Calculated properties

Formula & Space group & Case & Functional & Calculated band gap [eV] & observed \\
\hline
copper zinc tin sulphide & I-4 & -1.2% biaxial strain in the (001) plane & revPBE0 & 2.06 & - \\
β-molybdenum monoboride & - & -1.6% biaxial strain in the (001) plane & PBEsol+DMFT & 0.00 & unstrained MoB (β, Cmcm): band gap 0 eV (metallic, no gap) \\
NaMgP & R-3m & on the lattice of NaMgAs & HSE06 hybrid DFT & 2.06 & - \\
CsCaP & P4/nmm & at 2 GPa & r2SCAN meta-GGA & 1.82 & - \\